Simulation summary

Q: What does PBE+D3 give for the (11-20) surface of MgSnCS in R3m (3.8 Å film) (remark: doubtful: it includes the strain energy of another functional's geometry)?
A: The γ<sub>surf</sub> is 0.7 J m-2.

Task: estimate the MACE-MPA-0 (machine-learned potential) result for the (11-20) face of anti-CdI2-type ditantalum carbide (7.7 Å film).
Answer: γ<sub>surf</sub> 3.1 J m-2

Q: What does PBEsol give for the (100) face of TiZrGe<sub>2</sub>Si<sub>2</sub> in #5 (4.4 Å film)?
A: The γ<sub>surf</sub> is 1.5 J m-2.

Task: estimate the r2SCAN result for the (0001) face of hexagonal trisodium bismuthide in #194 (9.6 Å film).
Answer: γ<sub>surf</sub> 0.3 J m-2

Q: What does PBEsol give for the (010) face of BaPSe<sub>3</sub> in #14 (4.1 Å film) (remark: doubtful: it includes the strain energy of another functional's geometry)?
A: The γ<sub>surf</sub> is 0.4 J m-2.

Q: What does PBEsol give for the (100) surface of In5P4Sb in I-4m2 (8.5 Å film)?
A: The γ<sub>surf</sub> is 0.6 J m-2.

Task: estimate the PET-MAD-S 1.6 (machine-learned potential) result for the (10-10) face of GaSc<sub>2</sub>N<sub>3</sub> in #164 (5.4 Å film).
Answer: γ<sub>surf</sub> 2.3 J m-2

Task: estimate the MEAM (force field) result for the (110) face of NiCo<sub>2</sub>Fe in #123 (3.5 Å film).
Answer: γ<sub>surf</sub> 2.1 J m-2

Task: estimate the rev-vdW-DF2 result for the (100) face of MnP-type palladium monosilicide (8.3 Å film) (remark: doubtful: it includes the strain energy of another functional's geometry).
Answer: γ<sub>surf</sub> 1.8 J m-2

Task: estimate the EAM (force field) result for the (100) surface of PdPt in P4/nmm (5.5 Å film).
Answer: γ<sub>surf</sub> 2.1 J m-2

Q: What does PET-MAD-S 1.6 (machine-learned potential) give for the (100) face of zinc tin trioxide (ZnSnO<sub>3</sub>) in #12 (19.0 Å film)?
A: The γ<sub>surf</sub> is 0.7 J m-2.

Task: estimate the PBEsol result for the (100) face of hafnium(IV) oxide (HfO<sub>2</sub>) in #137 (5.3 Å film).
Answer: γ<sub>surf</sub> 1.9 J m-2

Task: estimate the MEAM (force field) result for the (0001) face of omega-titanium (12.1 Å film).
Answer: γ<sub>surf</sub> 1.9 J m-2
In the lab, Ti (phase not stated) shows a mean surface energy of 1.69 J/m² (solid-vapor, at the melting point).

Task: estimate the PBE result for the (100) face of FePd<sub>3</sub> in #59 (8.9 Å film).
Answer: γ<sub>surf</sub> 1.4 J m-2

Q: What does PBEsol give for the (001) face of wolframite-type zinc tungsten oxide (7.5 Å film) (remark: doubtful: it includes the strain energy of another functional's geometry)?
A: The γ<sub>surf</sub> is 1.3 J m-2.

Task: estimate the LDA result for the (010) surface of GeSnO4 in Cmmm (13.3 Å film) (remark: doubtful: it includes the strain energy of another functional's geometry).
Answer: γ<sub>surf</sub> 1.3 J m-2